First-principles data

LiCo2GaS4 in I-42m by HSE06 → net spin moment 0.00 Bohr magnetons per atom
rhombohedral AuRhSe2 in R-3m, #166 by PBEsol → elastic constant C44 13.23 GPa, polycrystalline Poisson's ratio ν (Hill average) 0.381, longitudinal acoustic velocity (polycrystalline average) 3.862 km s⁻¹, v_t (polycrystal) 1.696 km s⁻¹, Debye temperature Θ_D from the average sound velocity 205.0 K
tetragonal BaAu2O4 in I41/a, #88, +2.4% uniaxial strain along [001], other dimensions held by PBE0 → theoretical lowest direct band-gap energy E_dir 3.668 eV
tetragonal LaCuN in P42/mmc, #131 by PBEsol → wavenumber of the lowest-lying optical phonon at the Brillouin zone centre (negative if imaginary) 55.08 cm-1
orthorhombic InTaO4 in Cmmm, #65, +2% uniaxial strain along [100] by r2SCAN → unit cell dimension a 6.901 Å, b lattice parameter 6.990 Å, lattice parameter c 3.131 Å, mass per unit volume 7.912 g/cc, average nearest-neighbor distance 2.021 Å, distance from tantalum to the closest atom in its first coordination shell 1.981 Å
tetragonal MgZn2SSe2 in I-4m2, #119 by PBEsol → effective mass of electrons 0.15 m_0
Cu2CdSnSe3S in Cm by MS-PBEl (remark: doubtful: it includes the strain energy of another functional's geometry) → formation energy per atom -0.31 eV atom⁻¹
hexagonal TaRh3 in P63/mmc, #194 by vdW-DF3-opt1 → density of states N(E) averaged over approximately E_F ± 0.2 eV 0.672 states/eV per atom